Calculations on GaN (P63mc) with Sc on 6.25% of the Ga sites (2.7×10²¹ cm⁻³) (periodic array of neutral dopants, at the undoped r2SCAN lattice, no spin-orbit coupling) with HSE06 on r2SCAN geometries (remark: not checked against measurements) yield a mean energy of the Sc d level in the conduction band (above the valence band edge) of 6.18 eV, a bottom of the Sc d level in the conduction band (above the valence band edge) of 5.47 eV, a top of the Sc d level in the conduction band (above the valence band edge) of 7.16 eV, a filling of the Sc d level in the conduction band of 0.0 % and a share on Sc of the Sc d level in the conduction band of 49 %.
With r2SCAN, we obtain for Cl substituting for Si at the metastable form of the coincidence interface of C54 TiSi2(001) with N-terminated TiN(111) (substituting for Si 1.4 Å from the interface plane, one solute atom per 1.38 nm², matched at 7:19 surface cells, rotated by 4.2°, TiN strained by -3.1% and -3.6%, with a the shortest axis and c the longest) (remark: not checked against measurements; an idealized interface, with no sites tried inside the TiN; the clean interface may be only metastable) a segregation energy from a substitutional site in bulk TiSi2 (negative if bound) of -0.80 eV.
With HSE06 on r2SCAN geometries, we obtain for an O atom (bonded to 3 Ga; 3.41 Å from the defect) at an O vacancy (charge 0; the missing O was bonded to 2 Ga and 2 Zn; nearest metals Ga at 1.6 Å, Ga at 1.8 Å, Zn at 2.5 Å, Zn at 2.6 Å and Zn at 2.8 Å) in amorphous Ga-Zn oxide (Ga:Zn = 2:1) (remark: such values missed their lab check; a learned potential made the glass) a quadrupole coupling C_Q of ¹⁷O of 5.77 MHz.
With HSE06, we obtain for Ba+Nb co-substituted ZrO2 with the tetragonal P42/nmc structure (cation-site fractions: 6.25% Ba, 12.5% Nb) (zero stress, one Zr26Nb4Ba2O64 special quasirandom structure (SQS)) (remark: not checked against measurements; the tetragonal cell is distorted, and is tetragonal only on average) a calculated band gap (counting any defect levels) of 4.7 eV.
With HSE06-D3(BJ)//r2SCAN+rVV10, we obtain for the reaction Al(OCH3)2* + F* + CH3OH(g) → Al(OCH3)3* + HF(g) at a top Al atom (originally bonded to 3 N and 3 F) on (0001) surface of AlN with an F : top-Al ratio of 3 : 4 (periodic surface cell, 1.33 nm² in area) (remark: not checked against measurements; a state may be metastable; the polar slab has an unscreened field) a reaction energy of the ligand's uptake of 0.02 eV.
With RPBE//rev-vdW-DF2, we obtain for CH3CH2CH2C adsorbed on the (110) facet of tetragonal-phase MoSi2 terminated by molybdenum and silicon (remark: the same calculation in rev-vdW-DF2 missed its lab check) a formation energy (against CH4(g) and H2(g)) of 3.38 eV.
With RPBE ΔSCF on r2SCAN+rVV10 geometries, we obtain for an O atom (in CH2O; bonded to C, and to 2 Pt of the surface) of the adsorbed product of the step OMe* → H2C=O* + H* (earlier: OMe is adsorbed alone) on bare (111)-oriented platinum surface (areal coverage of 0.94 per square nanometer) (remark: not checked against measurements; the program warned about the relaxation's electronic state; the product may have lower forms) a core-level O 1s binding-energy shift (relative to O bonded to H and C in gaseous MeOH, after adding the adsorbate-free surface's work function) of -3.20 eV.
Calculations on CH2 adsorbed on the Rh(111) surface with 1.9 preadsorbed Cp ligands per nm² (slab area 1.57 × 10⁻¹⁴ cm² per cell) with r2SCAN+rVV10//rev-vdW-DF2 (remark: the same calculation in rev-vdW-DF2 missed its lab check on clean surfaces; the slab's lower magnetic state isn't used) yield a formation energy (against CH4(g) and H2(g)) of 0.72 eV.
With r2SCAN, we obtain for N interstitial at the Si-core 90° Shockley partial dislocation in cubic silicon carbide (SiC) (F-43m) (Burgers vector 1/6⟨112⟩, line along ⟨110⟩, glide plane (111), core structure: glide set, with the double-period reconstruction, one defect per 12.3 Å of line) (remark: this method missed its lab check in Si; the core shifts or is rebuilt, so it depends on the defects' spacing) a binding energy to the dislocation (positive if they attract, charge +1) of 4.12 eV, a binding energy to the dislocation (positive if they attract, charge +2) of 4.07 eV and a binding energy to the dislocation (positive if they attract, charge 0) of 3.35 eV.
Calculations on vacancy-compensated Y-doped Pca2₁ HfO2, Y on 6.25% of cation sites and vacancies on 1.56% of O sites ((001)-oriented film at -3% epitaxial strain, biaxial, one Hf30Y2O63 special quasirandom structure, uniform switching in which polar layers become spacers and vice versa) with r2SCAN (remark: not checked against measurements) yield a switching barrier of 72.9 meV per formula unit, an energy of the reversed state relative to the start, with the dopants left in place of 25.1 meV per formula unit and a spontaneous polarization (half the charge switched along c) of 56.6 μC/cm².
With r2SCAN with a full core hole, we obtain for an O atom (neighbours Ga at 1.86 Å (which has 4 O), Zn at 2.05 Å (5 O), Ga at 2.06 Å (3 O), In at 2.36 Å (5 O); 2.63 Å from the defect) at an O vacancy (charge 0; the missing O was bonded to 2 In, 1 Ga and 1 Zn; nearest metals Ga at 1.5 Å, Zn at 2.2 Å, In at 2.3 Å, In at 2.8 Å and Ga at 3.3 Å) in InGaZnO4 (amorphous, quench rate = 270 K/ps) (broadened by 1 eV, energy scale aligned to the experimental peak of ZnO) (remark: such values missed their lab check; a learned potential made the glass) an onset of the O K-edge absorption (where the cross-section reaches 0.25 Mb) of 531.75 eV, a centroid of the O K-edge absorption (over 528 to 548 eV) of 538.36 eV, a peak energy of the O K-edge absorption (1st of 3 peaks) of 534.4 eV, a peak energy of the O K-edge absorption (2nd of 3 peaks) of 536.1 eV and a peak energy of the O K-edge absorption (3rd of 3 peaks) of 540.6 eV.
Calculations on Ir(MeCp)(cod) adsorbed on Ir(211) precovered with 1.1 (MeCp) per nm² (1.82 nm² cell, cod: 1,5-cyclooctadiene) with rev-vdW-DF2 (remark: this method missed its lab check on clean surfaces; an adsorbate's ring lies on the surface, and has nearly left its metal; it binds differently on the clean surface) yield a change in adsorption energy from the clean surface (positive if weaker) of 0.71 eV.
Calculations on a Zn atom (bonded to 4 O; 3.63 Å from the defect) at interstitial H (charge -1; as a hydroxyl; nearest metals Zn at 2.5 Å, Zn at 2.5 Å, Zn at 2.5 Å, Zn at 2.8 Å and Ga at 3.2 Å) in In-Ga-Zn oxide (amorphous, 1:1:4 metal atomic ratio) with r2SCAN (remark: not checked against measurements; a learned potential made the glass; it may ionize in a larger cell; metals trap two of the electrons, and in HSE06 such forms are almost never as stable as charge +1; without the cell's charged background, about 0.2 eV higher per unit of positive charge; with the core hole its sign may differ) yield an initial-state Zn 1s binding-energy shift (relative to its element's mean in the defect-free film) of -0.07 eV and an initial-state Zn 1s binding-energy shift (relative to the same atom without the defect) of 0.12 eV.
With PBEsol ΔSCF on r2SCAN geometries, we obtain for a Re atom occupying a Mo lattice site neighboring a Cl atom occupying a S lattice site in molybdenite (molybdenum disulphide) (P63/mmc) (2H polytype, at the measured lattice, charge 0, atom: Cl with 2 Mo at 2.49 Å, 4 S at 2.97 to 3.21 Å and 1 Re at 3.12 Å, part of the defect) (remark: such values missed their lab check, which had only other elements) a core-level Cl 2p binding-energy shift (relative to Cl on S's site at charge +1) of -1.86 eV.
With PBE0-D3(BJ)//ωB97X-D3(BJ), we obtain for the protonolysis reaction TaHBr4(g) + H2(g) → TaH2Br3(g) + HBr(g) (remark: the same calculation in ωB97M-V missed its lab check on activation energies; the saddle lies below the separated products) an activation enthalpy at 298 K (from separated reactants, singlet path) of 125.3 kJ/mol.
Calculations on the mean spectrum of 8 random O atoms in amorphous In-Zn oxide (In:Zn = 2:1) (defect-free, quenched sample 8, 1 eV broadening, energy scale calibrated to ZnO's measured peak) with r2SCAN with a full core hole (remark: not checked against measurements; a learned potential made the glass) yield a peak cross-section of the O K-edge absorption (1st of 2 peaks) of 0.84 Mb and a peak cross-section of the O K-edge absorption (2nd of 2 peaks) of 0.77 Mb.
Calculations on an adlayer of MeCp on Al-terminated D023-ZrAl3(110) (slab area 2.45 × 10⁻¹⁴ cm² per cell) with r2SCAN+rVV10//rev-vdW-DF2 (remark: not checked against measurements; lies above a mixture of thinner and denser layers in rev-vdW-DF2) yield a mean formation energy per adsorbate (3.3 per nm², against CH4(g) and H2(g)) of 6.46 eV.
Calculations on an O atom (neighbours Ga at 1.81 Å (which has 4 O), Ga at 1.92 Å (5 O), Zn at 2.02 Å (4 O)) in amorphous Ga-Zn-O with Ga:Zn = 5:1 (pristine structure from quench run 5, 1 eV line broadening, absolute energy scale set by the measured peak of ZnO) with r2SCAN with half a core hole (remark: not checked against measurements; a learned potential made the glass) yield a peak cross-section of the O K-edge absorption (1st of 2 peaks) of 0.98 Mb and a peak cross-section of the O K-edge absorption (2nd of 2 peaks) of 1.11 Mb.
With r2SCAN, we obtain for an Y atom occupying a Hf lattice site neighboring a C atom occupying an O lattice site in baddeleyite-type hafnia (charge state +3, at the O site coordinated by 3 Hf at 2.04–2.14 Å) (remark: such values missed their lab check) an initial-state O 1s binding-energy shift from the perfect crystal (one atom 1.5 Å from the defect's centre) of 3.18 eV, an initial-state O 1s binding-energy shift from the perfect crystal (one atom 2.2 Å from the defect's centre) of 0.65 eV, an initial-state O 1s binding-energy shift from the perfect crystal (one atom 2.3 Å from the defect's centre) of 0.49 eV, an initial-state O 1s binding-energy shift from the perfect crystal (one atom 2.5 Å from the defect's centre) of 3.23 eV, an initial-state O 1s binding-energy shift from the perfect crystal (one atom 3.0 Å from the defect's centre) of 0.46 eV and an initial-state O 1s binding-energy shift from the perfect crystal (one atom 3.1 Å from the defect's centre) of 0.56 eV.
With r2SCAN molecular dynamics, we obtain for one impact of a neutral 35 eV Ar atom on bare Mo(110) (incident along the normal, aimed at a point 0.1 Å from the highest Mo atom, on a line that passes 0.10 Å from Mo at the top and 1.47 Å from Mo 2.1 Å below the top, slab at 0 K, depths below the host's highest atom, negative above it) (remark: one trajectory, not a mean) a depth of the projectile (at 1 fs) of -4.17 Å, a depth of the projectile (at 6 fs) of -3.52 Å, a depth of the projectile (at 11 fs) of -2.87 Å, a depth of the projectile (at 16 fs) of -2.22 Å, a depth of the projectile (at 21.4 fs) of -1.58 Å and a depth of the projectile (at 25.2 fs) of -1.32 Å.
With PBEsol on HSE06 geometries, we obtain for N at an interstitial site in zinc oxide (ZnO) (charge 0, spin 1/2, about Cs symmetry, nucleus: Zn with 4 O at 1.93 to 1.97 Å, 2.69 Å from the atom with the most spin, mean of 2 alike) (remark: the isotropic part lacks core polarization) an isotropic ⁶⁷Zn hyperfine coupling a of 15.8 MHz and an axial ⁶⁷Zn hyperfine coupling b (A∥ = a + 2b) of 2.95 MHz.
Calculations on a Zn atom (neighbours O at 1.97, 1.98 and 1.99 Å; H at 1.66 Å; nearest metal Zn at 2.80 Å; 1.66 Å from the defect) at interstitial H (charge -1; as H on metal; nearest metals Zn at 1.7 Å, Zn at 1.7 Å, Zn at 2.9 Å, Zn at 3.1 Å and Zn at 3.2 Å) in amorphous In-Zn oxide (In:Zn = 1:5) with r2SCAN ΔSCF (remark: not checked against measurements; a learned potential made the glass; usually not the lowest form at this charge; without the cell's charged background, about 0.2 eV higher per unit of positive charge) yield a core-level Zn 2p binding-energy shift (relative to its element's mean in the defect-free film) of 0.02 eV.
Calculations on interstitial Mn in HfZrO4 (P-1) (an ordered alloy, in the growth that favours it most, with chemical potentials relative to the elements of 0 eV for Mn) with r2SCAN with HSE06 band edges (remark: a lower state may be missing; an unsure finite-size correction; not checked against measurements) yield a formation energy with Fermi level at valence band top (charge +4) of -7.61 eV.
Calculations on an O atom (bonded to C, and to Zr of the surface) of intact adsorbed dicobalt hexacarbonyl tert-butylacetylene on hydroxylated (-111) face of monoclinic-phase ZrO2 bearing 4.5 bridging OH groups per square nanometer (areal coverage of 0.75 per square nanometer) with r2SCAN on r2SCAN+rVV10 geometries (remark: at best metastable, as a reacted form is lower; less sure, as electrons probably drifted into a level that the hole pulls down) yield a Bader charge of O (with the core hole, counting its charge) of -0.73 e and an adsorbate's gain of Bader electrons with the core hole (which overstates the charge transfer) of 0.09.